1. Ca3MnO4 [C2/m]: HSE06 with independent particles, at long wavelengths HSE06 independent-particle birefringence in the long-wavelength limit 0.007, n(0) (HSE06, IPA) 1.84
2. ordered Mg0.25Zn0.75Te [I-42m]: HSE06 with independent particles, at long wavelengths HSE06 independent-particle birefringence in the long-wavelength limit 0.002, n(0) (HSE06, IPA) 2.54
3. YCu3Se3 [R-3]: HSE06 with independent particles, at long wavelengths HSE06 independent-particle birefringence in the long-wavelength limit 0.108, n(0) (HSE06, IPA) 2.84
4. V2WO8 [Cm]: HSE06 with independent particles, at long wavelengths HSE06 independent-particle birefringence in the long-wavelength limit 0.110, n(0) (HSE06, IPA) 2.20
5. orthorhombic Bi2SiO5 [Cmc21]: HSE06 with independent particles, at long wavelengths HSE06 independent-particle birefringence in the long-wavelength limit 0.064, n(0) (HSE06, IPA) 2.07
6. KMnF4 [P4/mmm]: HSE06 with independent particles, at long wavelengths HSE06 independent-particle birefringence in the long-wavelength limit 0.069, n(0) (HSE06, IPA) 1.47
7. NaBa3RuO6 [R-3c]: HSE06 with independent particles, at long wavelengths HSE06 independent-particle birefringence in the long-wavelength limit 0.016, n(0) (HSE06, IPA) 2.09
8. RbZnScTe3 [Cmcm]: HSE06 with independent particles, at long wavelengths HSE06 independent-particle birefringence in the long-wavelength limit 0.241, n(0) (HSE06, IPA) 2.62
9. KY2CuS4 [Cmcm]: HSE06 with independent particles, at long wavelengths HSE06 independent-particle birefringence in the long-wavelength limit 0.096, n(0) (HSE06, IPA) 2.30
10. CsCuO [Cmcm]: HSE06 with independent particles, at long wavelengths HSE06 independent-particle birefringence in the long-wavelength limit 0.207, n(0) (HSE06, IPA) 1.84
11. YCu3Te3 [R-3]: HSE06 with independent particles, at long wavelengths HSE06 independent-particle birefringence in the long-wavelength limit 0.117, n(0) (HSE06, IPA) 3.13
12. SnVO4 [Cmmm]: HSE06 with independent particles, at long wavelengths HSE06 independent-particle birefringence in the long-wavelength limit 0.196, n(0) (HSE06, IPA) 2.20